First-principles data

Formula  Symmetry  Method  Remark  Energy of mixing from NiCl2 and NiBr2 in the P21/c structure [meV/atom]
triclinic Ni4Br5Cl3  P1  SCAN+rVV10  doubtful: it includes the strain energy of another functional's geometry  2.934